Calculated properties

Calculations on a Si vacancy defect near the (001) Si/Al$_2$O$_3$ interface (4.6 Å inside the Si from Si/Al$_2$O$_3$ interface 1 (top (001) face of Si), site with 4 bonds to Si) with HSE06 (remark: one site in one model; this method missed its lab check) yield an isotropic Si-29 hyperfine coupling constant of the atom with the largest spin density, charge state -1 of -425.8 MHz. With r2SCAN, we obtain for a Ga atom (bonded to 4 O; to 5 O without the defect; 3.27 Å from the defect) at interstitial H (charge -1; as H on metal; nearest metals Ga at 1.5 Å, Ga at 2.8 Å, Ga at 3.0 Å, Ga at 3.3 Å and In at 3.4 Å) in amorphous InGaO_x (In/Ga = 1/2) (remark: such values missed their lab check; a learned potential made the glass; usually not the lowest form at this charge) a ⁷¹Ga NMR quadrupolar coupling parameter C_Q of 14.0 MHz and a quadrupole asymmetry parameter η of 0.54. Calculations on H$_3$PO$_4$-assisted hydrolysis of the Si–O bond in the SiO$_2$ cluster model SiF$_3$-OSi(OH)F$_2$ in aqueous solution (with 3 extra explicit solvent waters and 1 molar etchant, a second alternative (associative) to the lowest-lying pathway found) with ωB97M-V/SMD//B3LYP-D4 (remark: this method missed its lab check; rough, as a constrained structure stands in for a saddle) yield an overall free-energy barrier ΔG‡ (25 °C, largest climb from the reactants or any earlier minimum) of 51.4 kJ mol⁻¹. Calculations on the decomposition of surface-bound CH$_3$OH to surface-bound CH$_2$OH and H on Ru(0001) with 2.9 coadsorbed PF$_3$ per nm² (surface cell area 1.02 nm²) with optB88-vdW//rev-vdW-DF2 (remark: the same calculation in rev-vdW-DF2 missed its lab check on clean surfaces' barriers; any barrier to entering the layer is left out) yield a transition-state energy relative to the gas-phase reactant of -0.17 eV. With PBEsol on HSE06 geometries, we obtain for the $\mathrm{Sc_{Hf}}$-$\mathrm{Si_{Hf}}$ complex in HfZrO$_4$ in Pc (polar orthorhombic phase, Hf and Zr in alternate (001) planes, charge 0, spin 1/2, about C1 symmetry, nucleus: Si with 6 O at 1.76 to 1.88 Å, part of the defect, 1.76 Å from the atom with the most spin) (remark: a lower, rearranged state exists; the isotropic part lacks core polarization) an isotropic part of the ²⁹Si hyperfine tensor of 27.9 MHz and a ²⁹Si dipolar hyperfine coupling T (A∥ = a$_{iso}$ + 2T) of -0.61 MHz. Calculations on Co diffusion by exchange with a vacancy in IrSi in Pnma (Si-substitutional, in a pair with V_Si, axes chosen so that c > a > b) with RPBE on r²SCAN geometries (remark: not checked against measurements; an upper bound; activation energies built on it missed their lab check) yield a migration barrier E$_m$ (∥ [010]) of 0.65 eV, an upper limit on the migration energy for diffusion in all three dimensions of 1.53 eV and an energy of the highest solute–vacancy exchange transition state above the lowest-energy solute–vacancy pair of 0.34 eV. With PBEsol on r²SCAN geometries, we obtain for the recoil ejection of O from the surface of bare anatase TiO2(101) (momentum imparted along the outward normal to the topmost atom, O, held to the surface by 2 O-Ti bonds, 1.16 nm² surface cell at 0 K) (remark: not checked against measurements) a frozen-geometry removal energy E$_{rem}$ of neutral O of 8.99 eV. With HSE06, we obtain for $\mathrm{B_{i}}$ in α-quartz SiO$_2$ in P3$_2$21 (spin state with total moment 1 μB for defect charge 0 and 0 μB for defect charge -1, metastable form of the defect at charge 0) (remark: one charge is never the lowest (negative U); such energies were too low in their lab check) a vertical transition energy for radiative electron capture, initial charge state 0 of 1.50 eV, a vertical absorption energy for exciting an electron from the defect at charge -1 to the conduction band of 4.98 eV, a vertical emission energy for radiative hole capture at charge state -1 of 2.85 eV and a vertical hole photoionization energy of the defect in charge state 0 of 6.32 eV. Calculations on the reaction Al(EtCp)(CH3)* → Al(CH3)* + (EtCp)* on Al-terminated Ni2Al3(10-11) with harmonic transition-state theory on rev-vdW-DF2 (remark: this method missed its lab check on barriers) yield a log10 of the reverse reaction rate per site in s⁻¹ at unit coverages and 300 °C of 3.3. With r2SCAN, we obtain for an O atom (bonded to 1 Ga and 3 Zn; to 1 Ga and 2 Zn without the defect; 3.37 Å from the defect) at an O vacancy with one H 3.9 Å away (charge -1; as H on metal; the missing O was bonded to 1 Ga and 3 Zn; the metals nearest to the vacant site are Ga at 1.6 Å, Zn at 1.6 Å, Ga at 2.0 Å, Ga at 3.2 Å and Ga at 3.3 Å) in amorphous In-Ga-Zn oxide (In:Ga:Zn = 1:3:2) (remark: such values missed their lab check; a learned potential made the glass; it may ionize in a larger cell; metals trap two of the electrons, and in HSE06 such forms are almost never as stable as charge +1) a nuclear quadrupole coupling constant C_Q of ¹⁷O of -4.07 MHz and a quadrupole asymmetry parameter η of 0.36. With r²SCAN+rVV10, we obtain for a freestanding (101)-oriented tetragonal ZrO$_2$ (P42/nmc) thin film with a thickness of 6 cation layers (3.6 × 3.6 × 5.2 Å indexing cell, bare, 1 Zr replaced by Sn per 45 Å² cell, dopants in the top cation layer) (remark: not checked against measurements) an average bond-vector distortion on doping, cation layer 1 counted from the dopant side of 0.18 Å, an average bond-vector distortion on doping, cation layer 2 counted from the dopant side of 0.09 Å, an average bond-vector distortion on doping, cation layer 3 counted from the dopant side of 0.03 Å, an average bond-vector distortion on doping, cation layer 4 counted from the dopant side of 0.01 Å, an average bond-vector distortion on doping, cation layer 5 counted from the dopant side of 0.01 Å and an average bond-vector distortion on doping, cation layer 6 counted from the dopant side of 0.04 Å. With harmonic transition-state theory on r²SCAN+rVV10//rev-vdW-DF2, we obtain for the reaction Ta(CH3)3Cl2* → Ta(CH3)3Cl* + Cl* on Si-terminated TaSi2(10-12) precovered with 13.8 H per nm² (1.53 nm² cell) (remark: the same calculation in rev-vdW-DF2 missed its lab check on clean surfaces' barriers; the surface itself rearranges; may be too fast, as any rise to the separated fragments isn't counted) a base-10 logarithm of the forward reaction rate constant in s⁻¹ at 200 °C of 1.2, a base-10 logarithm of the forward reaction rate constant in s⁻¹ at 300 °C of 3.0, a base-10 logarithm of the forward reaction rate constant in s⁻¹ at 400 °C of 4.3 and a decadic logarithm of the reactive sticking coefficient at 300 °C in the absence of blocking by the layer of -9.5. With r²SCAN on HSE06 geometries, we obtain for the $\mathrm{Hf_{Al}}$-$\mathrm{V_{O}}$ complex in α-Al$_2$O$_3$ in R$\bar{3}$c (charge -1, spin 1, about C1 symmetry, nucleus: O with 4 Al at 1.85 to 2.08 Å, 3.24 Å from the atom with the most spin) (remark: the ground state is unsure; in a test radical the isotropic part was over 25% off the all-electron value) a ¹⁷O isotropic hyperfine coupling constant of -20.9 MHz and an anisotropic ¹⁷O hyperfine coupling constant b (A∥ = a + 2b) of -3.09 MHz. Calculations on Y-doped wurtzite Al$_{0.67}$Sc$_{0.33}$N with Y on 16.7% of cation sites (+1% biaxially strained (0001) film, disorder represented by a single Al$_{24}$Sc$_{16}$Y$_8$N$_{48}$ SQS, concerted polarization flip through the flat-layered hexagonal structure) with LDA (remark: the same calculation in r2SCAN+rVV10 missed its lab check; real films switch at far lower fields) yield an E$_c$,int from the path's maximum slope, forward direction of 11.0 MV/cm and an intrinsic switching field from the maximum slope of the energy path, backward of 11.2 MV/cm. Calculations on the reaction In-O + H2S → In-SH + H-O of one molecule with one In-O bond in amorphous-phase In$_2$O$_3$ (attack on the In of an InO6 unit at one 2.12 Å bond chosen for a low saddle point, leaving O shared by 3 In at 93° and 102° to that bond) with r²SCAN+rVV10 (remark: a learned potential made the glass; other bonds change too; the molecule falls apart with no barrier) yield a ZPE correction to the reaction energy (from the gas-phase molecule and pristine glass) of 0.20 eV. Calculations on the reaction Si3H8* → SiH3SiHSiH3* + H* on Si-terminated PtSi(011) (axes b < a < c) precovered with 3.8 CH3 per nm² (surface cell area 1.58 nm²) with RPBE//rev-vdW-DF2 (remark: not checked against measurements) yield a ΔE of reaction with adsorbates at infinite separation of -1.18 eV.